Simulation summary

* Li3GaF6 (R3): r2SCAN+rVV10 formation enthalpy -3.13 eV atom⁻¹
* WPt2 (Immm): r²SCAN formation enthalpy -0.35 eV atom⁻¹
* Ti2WSi2 (P4/mbm): GGA-PBEsol formation enthalpy -0.74 eV atom⁻¹
* orthorhombic MgFeGaO4 (#74): r²SCAN formation enthalpy -2.18 eV atom⁻¹